Simulation summary

r²SCAN run on Ca3PdGa3 [C2/m] finished: formation energy = -0.62 eV/atom
r²SCAN run on Nb3B2 [P4/mbm] finished: formation energy = -0.71 eV/atom